DFT results

## hexagonal WAu₅ (space group P6̄2m, hexagonal), (0001)-plane biaxial strain: +2.4%
DFT-r2SCAN results
power reflection coefficient at 589 nm: 47.97 %
real part of the complex refractive index at 589 nm: 3.830
Im(ñ) at 589 nm: 2.473
Im(ñ) at 193 nm: 2.039

## Pt3Ni2CuAl6 (space group Cmmm), -2.25% biaxial strain in the (001) plane
PET-OMat-S (machine-learned potential) results
average volume per atom: 13.6 Å³/atom

## tetragonal Mn₂GeSe₄ (space group I4̄2m, tetragonal), -2.4% [001] uniaxial strain
HLE16 results
maximum site-projected spin moment: 4.447 μB

## monoclinic TaMo₃S₅Te₃ (space group Pm, monoclinic)
rev-vdW-DF2 results
average volume per atom: 21.0 Å³/atom

## trigonal Fe₇Al₂ (space group P3̄m1, trigonal), at 2.5 GPa
DFT-PBEsol results
average DOS within approximately ±0.2 eV of the Fermi level: 0.880 states/eV per atom
spin polarisation of the electronic states near the Fermi level: -17.78 %
maximum site-projected spin moment: 2.241 μB
MCA energy (positive for easy-axis anisotropy): 0.010 meV/atom
uniaxial magnetocrystalline anisotropy constant K_u (positive for easy axis): 0.145 MJ/m³
μ_orb of the most magnetic element: 0.048 μB

## orthorhombic TiV₂TaSi₄ (space group Pmm2, orthorhombic)
DFT-PBEsol results
remark: doubtful
average DOS within approximately ±0.2 eV of the Fermi level: 0.595 states/eV per atom

## trigonal Ga₈P₄As₃Sb (space group P3m1, trigonal)
DFT (LDA) results
enthalpy of formation: -0.29 eV/atom

## KO3I (space group P21/m)
DFT-PBEsol results
D_calc: 3.764 g/cm3
average distance from each atom to its closest neighbor: 2.020 Å
a-axis lattice constant: 4.306 Å
b-axis lattice constant: 6.375 Å
unit-cell edge length c: 7.189 Å
lattice parameter β (conventional cell): 106.9 °
expt.: density = 3.89 g/cm³ (monoclinic)